DFT results

C$_{26}$H$_{24}$N$_2$O$_{10}$S$_2$Zn (space group P$\bar{1}$) was studied in r2SCAN+rVV10 shifted to the HSE06 gap, where its refractive index at 589 nm (at 40° from a) equals 1.59, its refractive index at 589 nm (at 33° from c) equals 1.91 and its refractive index at 589 nm (at 50° from b) equals 2.11.
Within r2SCAN, K2Na2IrO4 (space group P21/c) is found to have a nearest neighbours (Ir–O) of 1.91 Å, a nearest neighbours (Na–O) of 2.27 Å and a nearest neighbours (K–O) of 2.65 Å.
Within r2SCAN, SnGeF$_6$ (space group Fm$\bar{3}$m) is found to have an elastic constant (C11) of 131 GPa, an elastic constant (C12) of 22.0 GPa and an elastic constant (C44) of 4.2 GPa.
LaAsSe$_3$ (space group Pnma) was studied in HSE06, where its calculated band gap equals 0.72 eV.
Within r2SCAN, Y$_2$CoRuGa (space group Imm2) is found to have a mean Bader basin volume (Y) of 16.1 Å³, a mean Bader basin volume (Co) of 19.2 Å³, a mean Bader basin volume (Ru) of 25.5 Å³ and a mean Bader basin volume (Ga) of 20.4 Å³.
Within r2SCAN+rVV10, Bi$_3$Se$_4$Br (space group C2/m) is found to have an elastic constant (C44) of 9.6 GPa, an elastic constant (C55) of 15.7 GPa, an elastic constant (C66) of 17.3 GPa, an elastic constant (C15) of -6.6 GPa, an elastic constant (C25) of -1.6 GPa and an elastic constant (C35) of -3.5 GPa.
SrZn$_2$SnGe (space group I4mm) was studied in r2SCAN, where its calculated band gap equals 0.00 eV.
Mo$_2$RuSi (space group Immm) was studied in r2SCAN, where its unscreened plasma energy of free electrons equals 5.77 eV, its least unscreened plasma energy over polarisations equals 3.81 eV, its lowest plasmon equals 23.66 eV, its sunlight absorbed by an opaque piece equals 41 %, its daylight through a 10 nm film equals 14 % and its width of hyperbolic range equals 0.00 eV.
La$_3$YO (space group Pm$\bar{3}$m) was studied in r2SCAN+rVV10, where its field gradient Vzz (La) equals -19.2 ×10²¹ V/m², its field gradient's asymmetry (La) equals 0.00, its quadrupole coupling size (La) equals 95.8 MHz, its highest NQR line (La) equals 20.5 MHz, its field gradient Vzz (Y) equals 0.00 ×10²¹ V/m² and its field gradient Vzz (O) equals 0.00 ×10²¹ V/m².
Within r2SCAN+U+rVV10, KHgCoCl$_5$ (space group C2/c) is found to have an electrons per atom (filled shells, Cl 3p) of 5.6 and a band centre from the valence band top (filled shells, Cl 3p) of -1.88 eV.
Zr$_3$N$_4$ (trizirconium tetranitride) (space group R$\bar{3}$m) was studied in r2SCAN, where its hole mass (in the ab plane) equals 0.48 m_e and its hole mass (along c) equals 0.45 m_e.
Within r2SCAN+rVV10, Mg4MnTe5 (space group I-4) is found to have a shear modulus of 12.9 GPa, a Young's modulus of 34.8 GPa, a Poisson ratio of 0.35, a density of 3.98 g/cm³, a hydrostatic bulk modulus of 39.5 GPa and a universal anisotropy index of 0.95.
Within r2SCAN, Mg2Pd3Au2 (space group C2/m) is found to have an interband ε2 (0.5 eV) of 75, an interband ε2 (0.75 eV) of 32, an interband ε2 (1 eV) of 20, an interband ε2 (1.25 eV) of 15, an interband ε2 (1.5 eV) of 13 and an interband ε2 (2 eV) of 12.
Sn-119 Moessbauer spectrometry of Ti$_6$Sn$_2$As (space group P$\bar{6}$2m) was studied in r2SCAN, where its isomer shift against CaSnO3 or SnO2 (Sn) equals 1.72 mm/s, its quadrupole splitting (Sn) equals -1.10 mm/s, its field gradient Vzz (Sn) equals 13.2 ×10²¹ V/m² and its field gradient's asymmetry (Sn) equals 0.00.
Within r2SCAN, MgPdIn (space group Pnma) is found to have a mean Bader charge (Mg) of 1.56 e, a mean Bader charge (Pd) of -1.50 e and a mean Bader charge (In) of -0.05 e.
Ca2MgAu4Zn3 (space group P-4m2) was studied in r2SCAN, where its permittivity at 633 nm (ε1) equals -15 and its permittivity at 633 nm (ε2) equals 9.1.
Cu$_2$Al$_6$O$_5$(BO$_3$)$_4$ (space group Cm) was studied in r2SCAN, where its nearest neighbours (B–O) equals 1.36 Å, its nearest neighbours (Al–O) equals 1.79 Å and its nearest neighbours (Cu–O) equals 1.86 Å.
Within r2SCAN+rVV10, RbK2BiBr6 (space group R3) is found to have an electrons per atom (filled shells, Bi 6p) of 2.0, an electrons per atom (filled shells, Br 4p) of 5.6 and a band centre from the valence band top (filled shells, Br 4p) of -0.98 eV.
Within r2SCAN, BaPd$_8$As$_4$ (space group I4/m) is found to have a unscreened plasma energy of free electrons of 3.32 eV, a lowest plasmon of 20.78 eV, a plasmonic quality −ε1/ε2 at 633 nm of 0.46, a sunlight absorbed by an opaque piece of 41 %, a daylight through a 10 nm film of 36 % and a width of hyperbolic range of 0.00 eV.
YMg$_4$S$_5$ (space group I4/mmm) was studied in r2SCAN, where its states at the Fermi level equals 0.15 per eV per atom.
La$_{11}$In$_6$Si$_4$ (space group I4/mmm) was studied in r2SCAN, where its nearest neighbours (La–Si) equals 2.97 Å, its nearest neighbours (In–In) equals 3.07 Å and its nearest neighbours (La–In) equals 3.30 Å.
Within r2SCAN, YRh$_2$Ga$_5$ (space group Immm) is found to have a permittivity at 633 nm (ε1) of -2.6 and a permittivity at 633 nm (ε2) of 18.
Pr3OsO7 (space group Cmcm) was studied in r2SCAN, where its hole mass (along b) equals 8.5 m_e, its hole mass (along a) equals 19 m_e and its hole mass (along c) equals 49 m_e.
Within HSE06, Na$_2$GeP$_2$ (space group Ibam) is found to have a calculated band gap of 1.46 eV.